{"formula": "Co9S8", "sg": "I4/mmm", "case": "neutral S vacancy (4-fold site), 34-atom cell, S-rich", "xc": "DFT-PBE", "remark": "doubtful", "energy of formation [eV]": 3.9}
{"formula": "PbFCl-type zirconium oxide sulfide", "case": "neutral interstitial Li atom (Li_i), 24-atom cell, from the pure elements", "xc": "revPBE", "remark": "doubtful: it includes the strain energy of another functional's geometry", "energy of formation [eV]": 1.9}
{"formula": "rock salt sodium fluoride", "sg": "Fm-3m", "case": "neutral Na vacancy (V_Na), 32-atom cell, F-rich", "xc": "DFT (LDA)", "remark": "doubtful: it includes the strain energy of another functional's geometry", "energy of formation [eV]": 0.9}
{"formula": "minium (lead tetroxide)", "case": "neutral O vacancy (V_O) (site 2 of 2), 28-atom cell, O-rich", "xc": "MACE-MPA-0 (machine-learned potential)", "energy of formation [eV]": 2.5}
{"formula": "Ge2SeTe", "sg": "P3m1", "case": "neutral Ge vacancy (V_Ge) (site 4 of 6), 36-atom cell, from the pure elements", "xc": "LAK", "remark": "doubtful: it includes the strain energy of another functional's geometry", "energy of formation [eV]": -0.1}
{"formula": "intermetallic PdInSn", "sg": "P3m1", "case": "neutral Sn on the In site (Sn_In), 27-atom cell, from the pure elements", "xc": "WC", "remark": "doubtful: it includes the strain energy of another functional's geometry", "energy of formation [eV]": -0.1}
{"formula": "GeSiC2", "sg": "P3m1", "case": "neutral C vacancy (V_C) (next to 1 Ge and 3 Si), under -1% of biaxial strain in the (0001) plane, 32-atom cell, from the pure elements", "xc": "DFT (r2SCAN)", "remark": "doubtful: it includes the strain energy of another functional's geometry", "energy of formation [eV]": 4.3}
{"formula": "lanthanum yttrium niobium oxide LaYNb2O8", "sg": "C2", "case": "neutral interstitial Li atom (Li_i), 24-atom cell, from the pure elements", "xc": "LAK", "remark": "doubtful: it includes the strain energy of another functional's geometry", "energy of formation [eV]": 0.9}
{"formula": "ZrTi2C3", "sg": "P-3m1", "case": "neutral Zr vacancy, 24-atom cell, from the pure elements", "xc": "DFT-PBEsol", "remark": "doubtful: it includes the strain energy of another functional's geometry", "energy of formation [eV]": 9.2}
{"formula": "Pb2SnBr2I4", "sg": "P3m1", "case": "neutral I vacancy (V_I) (site 2 of 4), 36-atom cell, from the pure elements", "xc": "PBE+D3(BJ)", "energy of formation [eV]": 2.7}
{"formula": "Al2PSb", "sg": "R3m", "case": "neutral Sb on the Al site (Sb_Al) (next to 3 P and 1 Sb), 28-atom cell, from the pure elements", "xc": "SevenNet-0+D3(BJ) (machine-learned potential)", "energy of formation [eV]": 1.3}
{"formula": "hafnium(IV) selenide (HfSe2)", "sg": "P-3m1", "case": "neutral Hf vacancy (V_Hf), under -1.5% of biaxial strain in the (0001) plane, 27-atom cell, Hf-rich", "xc": "optB88-vdW", "remark": "doubtful: it includes the strain energy of another functional's geometry", "energy of formation [eV]": 6.2}